DFT results

Within DD-r2SCANH+SOC, C4H4I2ZnN2 [C2/c] is found to have a computed smallest direct gap of 3.593 eV.
CAl4Cl6O [R3m] was studied in SevenNet-l3i5+D3(BJ) (machine-learned potential), where its energy of formation equals -0.8 eV/atom.